{"compound": "Rb4OI2", "space_group": "I4/mmm, tetragonal", "method": "PBE", "theoretical bandgap energy [eV]": 0.9}